Simulation summary

Formula, Symmetry, Case, Theory, Result
PbSiO3, Pm-3m, +2.25% shear strain between [001] and [110], r²SCAN+D3(BJ), energy relative to the unstrained cell 3.686 meV/atom; shear stress 5.256 GPa
trigonal Na2PO8Cl, P3, -3% axial strain in the [0001] direction, MACE-MPA-0 (machine-learned potential), "energy relative to the unstrained cell 1.011 meV/atom; uniaxial stress, positive in tension -0.740 GPa"
zinc-blende BP, F-43m, "uniaxial ε_[111] = -4.5%, ε_⊥ = 0", GFN1-xTB (tight binding), "energy relative to the unstrained cell 30.53 meV/atom; uniaxial stress, positive in tension -18.84 GPa"
tetragonal HfSiS, P4/nmm, +1% isotropic strain within the (001) plane, PBEsol, "energy relative to the unstrained cell 3.165 meV/atom; mean in-plane stress, positive in tension 3.088 GPa"